At the HSE06 level, MnFr3H5 (I4/mcm, tetragonal) shows a calculated bandgap energy of 3.02 eV. According to r2SCAN, Ag2LaSi2 (P4/nmm, tetragonal) has a calculated bandgap energy of 0.00 eV.